Computed values

NiAs-type BaO, lutetium replacing barium (LuBa), 1 in 18 | HSE (remark: doubtful: the k-mesh, or the interpolation on it, may be too coarse) | computed widest gap near the Fermi level: 3.485 eV; vs experiment: undoped BaO (Fm-3m): band gap = 4.2 eV (single crystal)